Simulation summary

YB₆(111) surface (Pm-3m) by BEEF-vdW, on RPBE's structures -> BEEF-vdW oxygen adsorption energy E_ads -1.51 eV